DFT results

With HSE06, we obtain for W on the Si site (W(Si)) in 3C-SiC (charge-state-specific ground-state geometry) (remark: not checked against measurements) a ΔE_f (q = 0) at a hydrostatic volume change ΔV/V_0 = -1.5% of 176 meV, a ΔE_f (q = 0) at a hydrostatic volume change ΔV/V_0 = +1.5% of -170 meV, a strain-induced change in formation energy of the defect in charge state 0, most favourable orientation, (001) biaxial strain of -2% of 294 meV, a strain-induced change in formation energy of the defect in charge state 0, most favourable orientation, (001) biaxial strain of +2% of -314 meV, a strain-induced shift in formation energy for the lowest-energy defect orientation, uniaxial stress along [110], -1% strain, q = 0 of 78 meV and a strain-induced shift in formation energy for the lowest-energy defect orientation, uniaxial stress along [110], +1% strain, q = 0 of -84 meV.
Calculations on H loss from cyclo[CH(CH2CH3)CH2CH2CH2CH2CH2]* to the surface, giving cyclo[C(CH2CH3)CH2CH2CH2CH2CH2]* + H*, on Ru(10-15) with harmonic transition-state theory on r²SCAN+rVV10//rev-vdW-DF2 (remark: the same calculation in rev-vdW-DF2 missed its lab check on barriers) yield a log10 of the forward rate coefficient in s⁻¹ at 200 °C of 7.3, a log10 of the forward rate coefficient in s⁻¹ at 300 °C of 8.2, a log10 of the forward rate coefficient in s⁻¹ at 400 °C of 8.9, a log10 of the reverse reaction rate per site in s⁻¹ at unit coverages and 300 °C of 4.9 and a log10 of the fraction of gas-phase collisions with the surface that lead to reaction at 300 °C of 0.0.
With HSE06, we obtain for Sn on the Cu site (Sn(Cu)) in Cu2O (space group Pn-3m, cubic) (remark: spin-orbit coupling matters here, and is left out; a charge may not be stable) a (0/-) charge transition level above the VBM of 1.93 eV and a (0/-) charge transition level below the CBM of 0.10 eV.
Calculations on hexafluoroacetylacetone (enol) adsorbed on amorphous SiO2 with 4.1 OH per nm² (coverage 0.69 per nm², intact) with rev-vdW-DF2//r²SCAN+rVV10 (remark: the same calculation in r2SCAN+rVV10 missed its lab check; one small patch, and a learned potential made the glass; the surface is metastable, as it has a lower form) yield an adsorption energy E_ads (negative = exothermic) of -0.80 eV.
With LAK on r²SCAN geometries, we obtain for an In atom (bonded to 5 O at 2.06 to 2.25 Å) in InGaZnO4 (amorphous, low density, 4.75 g/cm³) (defect-free, melt-quenched sample 3) (remark: such values missed their lab check, which had only other elements; a learned potential made the glass) a ¹¹⁵In NMR quadrupolar coupling parameter C_Q of 303 MHz.
Calculations on one CH4 molecule in a-SiBCN containing 8 at.% H (Si28B24N54C8H10 cell) (bottleneck of one simulation box, ring composition Si8B3N11, nearest atom of the unperturbed glass 1.61 Å from the center, minimum guest–host separation r(H···H) = 1.89 Å) with PBE0-D3(BJ) on r²SCAN+rVV10 geometries (remark: not checked against measurements; the glass is a bond-switching model; for the intact gas, which may also react with the glass; counted from a lower form of the glass) yield a migration barrier from the lowest-energy site to the highest saddle point on the most favorable path through the glass of 2.12 eV.
Calculations on MoOCp adsorbed on Mo(110) with optB88-vdW//rev-vdW-DF2 (remark: the same calculation in rev-vdW-DF2 missed its lab check) yield a formation energy ΔE_f with respect to solid molybdenum and gaseous CH4, H2O and H2 of 2.87 eV.
With ωB97M-V//ωB97X-D3(BJ), we obtain for gaseous GeH2(vinyl) (name: dihydrido(vinyl)germanium) a Ge 4p character of the excess-electron orbital in the relaxed anion of 63 %, a Ge 4s character of the excess-electron orbital in the relaxed anion of 17 %, a C 2p character of the excess-electron orbital in the relaxed anion of 9 %, a H 1s character of the excess-electron orbital in the relaxed anion of 8 % and a r.m.s. radius of the attached electron's orbital in the geometry-optimised anion of 1.9 Å.
Calculations on CO on the (111) face of fluorinated bixbyite In2O3 with 3.4 bridging F/nm² (non-dissociative adsorption, θ = 0.56 nm⁻²) with r²SCAN+rVV10 (remark: a bond of the surface opens) yield a net Bader charge of the adsorbate of 0.12 e and an E_vac(after adsorption) − E_vac(before adsorption) of 0.10 eV.
With r²SCAN+rVV10, we obtain for CHF3/C54-TiSi2(001), clean surface (non-dissociative adsorption, θ = 0.64 nm⁻²) (remark: the thin slab distorts; the surface is metastable, as it has a lower form) a deformation energy of the substrate of 0.02 eV, an E(adsorbate in adsorbed geometry) − E(relaxed free adsorbate) of 0.05 eV, an interaction energy between the distorted adsorbate and distorted surface of -0.57 eV, a ΔE_c,nl on adsorption (nonlocal dispersion term) of -0.17 eV, a ΔZPVE upon adsorption of 0.01 eV and a highest-frequency harmonic mode of the adsorbate of 3108 cm⁻¹.
With transition-state theory on r²SCAN+rVV10, we obtain for the etch step CH3F(g) → CH3 (on 1 N) + F (on 1 Al) (CH3F breaking its C-F bond) on bare AlN(10-10) (0.93 nm² cell) (remark: not checked against measurements) a log10(r/s⁻¹) for barrier crossing per vacant site from the gas at 1 Torr and 250 °C of 3.3, a log10(r/s⁻¹) for barrier crossing per vacant site from the gas at 1 Torr and 600 °C of 3.3, a log10 of the elementary-step rate constant in s⁻¹ from the adsorbed state at T = 25 °C of -1.7, a log10 of the elementary-step rate constant in s⁻¹ from the adsorbed state at T = 250 °C of 4.5 and a log10 of the elementary-step rate constant in s⁻¹ from the adsorbed state at T = 600 °C of 7.8.
With HSE06//r²SCAN+rVV10, we obtain for the reaction HCl(g) → HCl(surface, split or whole) on aminated (001) surface of monoclinic HfO2, bearing bridging NH2 and OH at 3.8 and 3.8 nm⁻², respectively, after adsorbing 1.9 HCl per nm² (surface unit cell of 1.05 nm²) (remark: not checked against measurements; a rebuilt layer, which a real surface needn't reach; the starting surface has a lower form) an average reaction energy from zero to this coverage of -1.66 eV and an interval-averaged reaction energy (coverage from 0.9/nm² to the current coverage) of -1.59 eV.
With RPBE, we obtain for the Σ15 (5-12)[11-2] symmetric tilt grain boundary in fcc Ir (remark: not checked against measurements) an ideal work of separation of 3.75 J/m².
Calculations on the reaction N-H* + HfBr4 → N-HfBr3* + HBr (first ligand exchange) on β-Si3N4(0001) with mixed NH2 (6.0 per nm²) and NH (6.0 per nm²) termination (surface cell area 1.50 nm²) with r²SCAN+rVV10 (remark: not checked against measurements) yield an E(separated products) − E(separated reactants) of -0.05 eV, a reaction energy at the most stable site found, from separated reactants to separated products of -0.79 eV, an energy of the adsorbed products relative to the separated reactants, before desorption of -0.79 eV and an energy needed to release the adsorbed product into the gas phase of 0.73 eV.
With HSE06 at r²SCAN's lattice, we obtain for a substitutional Ge atom paired with a Si self-interstitial (Ge(Si)–Si(i)) in diamond cubic Si (defect charge +2, point group C2v) an average Si–Si bond length over 4 bonds to the defect Si in a 64-site supercell with one k-point of 2.467 Å.
With ωB97X-D3(BJ), we obtain for gaseous Ga(OAc)2⁻ (singlet, rearranged, anion of: bis(acetato)gallium) a closest Ga-O distance of 1.982 Å.
Calculations on the aqueous conversion of [Cu(C2H3O2)(H2O)] (linear, singlet, ligand bound by 1 carboxyl O) to [Cu(C2H3O2)(H2O)2] (trigonal planar, singlet, ligand bound by 1 carboxyl O) (balanced by liquid water; ligand, in any protonation state: acetate) with ωB97M-V/SMD//B3LYP-D4 with 12 explicit outer waters and a learned potential's vibrations (remark: not checked against measurements; unsure by about 10 kJ/mol) yield a standard Gibbs energy change at 25 °C of 11.0 kJ mol⁻¹.
With rev-vdW-DF2, we obtain for adsorbed TaF3 on Si-terminated TaSi2(10-12) (remark: some starts fell apart, so it may be short-lived) a minimum adsorbate–surface Ta–Si distance of 2.64 Å, a minimum Ta-Ta bond length between adsorbate and surface of 2.97 Å, a minimum adsorbate–surface F–Ta distance of 2.13 Å and a largest Ta-F bond length inside the adsorbate of 2.11 Å.